Simulation summary

* gaseous Si(NMe2)(OMe)⁺, doublet, cation of: (dimethylamido)(methoxo)silicon: ωB97X-D3(BJ) ZPVE 3.451 eV
* alpha-quartz SiO2 in #154, K interstitial defect, net spin 1 μB at charge 0 and 0 μB at charge -1, in a metastable form at charge -1: DFT-HSE06 (remark: one charge is never the lowest (negative U); such barriers missed their lab check, and real ones can be far lower) classical barrier to electron trapping by the defect in charge state 0, from configuration-coordinate curves 0.12 eV, Eb (Marcus), electron capture, q = 0 0.13 eV
* non-crystalline InGaZnO4 formed by cooling at 3 kelvin per picosecond, Zn atom (bonded to 4 O; 3.68 Å from the defect) at an O vacancy (charge +2; the missing O was bonded to 2 In, 1 Ga and 1 Zn; nearest metals Zn at 2.0 Å, In at 2.4 Å, Ga at 2.6 Å, In at 2.8 Å and Zn at 3.2 Å): DFT-r2SCAN (remark: such values missed their lab check; a learned potential made the glass) ⁶⁷Zn quadrupole coupling C_Q (eQV_zz/h) -20.5 MHz, EFG tensor asymmetry 0.78
* aqueous reaction H15FSi10 (SMILES F[SiH]1[SiH]2[SiH2][SiH]3[SiH2][SiH]([SiH2]2)[SiH2][SiH]1[SiH2]3) + H2O → H17FOSi10 (SMILES O[SiH](F)[SiH]1[SiH2][SiH]2[SiH2][SiH2][SiH2][SiH]([SiH2]2)[SiH2]1), undissociated molecules at 1 mol/L in pure water, no explicit solvent: DLPNO-CCSD(T)/CBS//B3LYP-D4 plus ωB97M-V/SMD solvation (remark: checked against only a few measurements) free-energy change ΔG from reactants to products at 25 °C -52.9 kJ/mol
* HfZrO4 in #7, Cu replacing Hf, net spin 3 μB at charge +2 and 4 μB at charge +1, in a metastable form at charge +1: DFT-HSE06 (remark: the same atoms are lower as another defect; one charge is never the lowest (negative U)) total mass-weighted distortion ΔQ (+2/+1) 3.14 amu^½ Å, max. atomic displacement, +2/+1 0.28 Å
* adsorbate-free Cu(111), surface Cu atom (bonded to 9 Cu, and to 3 O and Ru of the adsorbate; 0.2 Å below the adsorbate-free surface's top heavy atom) beside intact adsorbed RuO4, coverage 1.14 per nm²: r2SCAN ΔSCF on r2SCAN+rVV10 geometries (remark: its lab check passed, but had no case like this) Cu 2p3/2 core-level binding energy (CLBE, Fermi-level reference, aligned to one measured peak) 932.43 eV, XPS chemical shift of Cu 2p3/2 from the substrate component -0.37 eV, initial-state contribution to the substrate-referenced copper 2p3/2 binding-energy shift -0.44 eV, final-state contribution to the Cu 2p3/2 core-level shift relative to the substrate peak 0.07 eV
* bare TiN (100) substrate, C atom (in C2H6N; bonded to 3 H and N; one of 2 alike) of the adsorbed product of the step SiMe3(NMe2) → SiMe3* + NMe2*, coverage 0.86 per nm²: PBEsol ΔSCF on r2SCAN+rVV10 geometries (remark: its lab check passed, but had no case like this; the product may have lower forms; the hole is probably overscreened in this small cell) C 1s core-level binding energy (CLBE, Fermi-level reference, aligned to one measured peak) 286.09 eV
* clean NiSi(010) (Pnma setting, b the shortest axis), surface Ni atom (bonded to 5 Si, and to Al of the adsorbate; 0.1 Å below the adsorbate-free surface's top heavy atom) beside reacted AlEt3 (split into C4H10Al (on Ni) and C2H5 (on Si)), coverage 0.89 per nm²: RPBE ΔSCF on r2SCAN+rVV10 geometries (remark: its lab check passed, but had no case like this; the thin slab distorts; the surface is metastable, as it has a lower form; other products may be lower) XPS chemical shift of Ni 2p3/2 from the substrate component -0.53 eV
* a-HfO2 (6.7 OH/nm²), O atom (bonded to C, and to Hf of the surface; accepting an H bond from O) of intact adsorbed acetylacetone (enol), coverage 0.84 per nm²: r2SCAN+rVV10 (remark: one small patch, and a learned potential made the glass) r(O-C) 1.27 Å, length of the O-Hf bond to the substrate 2.37 Å, H-to-acceptor distance in the hydrogen bond received from oxygen 1.75 Å, vertical offset Δz from the highest non-H atom of the pre-adsorption surface -1.4 Å
* Ti in #194, randomly placed Si atoms on Ti sites, 12.0 per 100 lattice sites, atoms at rest, averaged over directions: LDA + Kubo-Greenwood on PBEsol geometries (remark: not checked against measurements) residual resistivity ρ0 145 μΩ-cm, ρ_res/c (c = defect concentration) 12 μΩ cm per % of sites
* the gas-phase reaction SiH3OCH(CH2N(CH3)2)(CH3) → SiHOCH(CH2N(CH3)2)(CH3) + H2: CCSD(T)//PBE0-D3(BJ) (remark: the same calculation in ωB97M-V missed its lab check on main-group barriers) one-step enthalpy of activation, 298 K 258.3 kJ/mol
* substitutional Gd_Hf defect at the (100) 180° domain wall of Pca2_1 HfO2, with the tetragonal pattern kept and the polar layers in register, charge -1, defect at (0, 0, 0) of the non-polar parent's cell, one defect per 51 Å² of wall, wall moving with oxygen staying in its cation tetrahedron: r2SCAN on r2SCAN+rVV10 geometries (remark: not checked against measurements; the fixed cell favours places midway through a step; depends on the cell's width; uncorrected for its images' field, which can attract the wall) activation energy of the single wall step that crosses the defect, taken in the easier direction 0.007 eV, Ea for the wall step through the defect, harder direction 0.008 eV, highest overall energy barrier for domain-wall motion past the defect in the easier direction 0.423 eV, maximum cumulative energy rise as the domain wall passes the defect, harder direction 0.428 eV
* polar ZrO2 (Pca2_1, No. 29) with 12.5% overall cation-site La occupancy built up by successively filling adjacent cation layers parallel to the bc plane and 3.12% of the O positions left empty to compensate, stress-free, Zr28La4O62 cell: DFT-PBEsol (remark: a more distorted form of the stress-free polar phase is lower) tr(ε^S)/3 (static, relative) 32.6, static dielectric tensor component ε11 at fixed strain, with 1 along the long axis a 25.5, ε22(0), electronic plus ionic, at fixed strain 34.8, static dielectric constant along the polar c axis at fixed strain 37.5
* wurtzite-structure AlN containing 8.33 at.% lithium and 8.33 at.% tantalum relative to total cations, stress-free, one quasi-random Al40Li4Ta4N48 cell: DFT (LDA) (remark: the same calculation in r2SCAN+rVV10 missed its lab check) ordinary component of the high-frequency dielectric tensor, E ⊥ c 5.12, high-frequency dielectric constant parallel to the c axis 5.66
* gaseous Ir(dmae)3, dmae: 2-dimethylaminoethoxo: PBE0-D3(BJ) coordination bond length Ir-O, central atom to ligand 1.996 Å, coordination bond length Ir-N, central atom to ligand 2.218 Å, q_IAO of the central Ir 1.02 e, Bader charge of the central Ir atom 1.30 e
* the gas-phase dissociative ionization e⁻ + Ti(OH)4 → Ti(OH)3⁺ + OH + 2 e⁻: CCSD(T)//ωB97X-D3(BJ) (remark: not checked against measurements) thermochemical reaction threshold ΔE(0 K) 11.95 eV